compound & system & theory & remark & shortest Au-Au distance within the cluster [Å] & shortest distance to a surface O atom [Å] & net Bader charge on the cluster [e] & net Hirshfeld spin moment on the cluster [μB] & adhesion energy against the free cluster frozen in this shape (positive if bound) [eV] \\
\hline
Au_6 on clean rutile TiO$_{2}$(110) & most favorable lying-down configuration & r²SCAN+rVV10 & depends on the slab's thickness & 2.53 & 2.26 & 0.13 & 0.0 & 4.99 \\